Compound	System	Method	Remark	net Ru atom uptake per ALD cycle at 100 °C [atoms/nm²]	net Ru atom uptake per ALD cycle at 200 °C [atoms/nm²]	net Ru atom uptake per ALD cycle at 300 °C [atoms/nm²]	net Ru atom uptake per ALD cycle at 400 °C [atoms/nm²]
thermal ALD of Ru on Ru(0001) from Ru(CO)5, then HCHO	doses: 10 Pa for 2 s then 100 Pa for 10 s, with 5 s purges	a mean-field microkinetic model on RPBE//rev-vdW-DF2 (worse than guessing on published processes)	this model missed its lab check; the model has no sink for the precursor's carbon, so any that stays limits growth; unlimited, CVD-like growth from an endless supply of gas, with solid C favoured	770	130000	140000	130000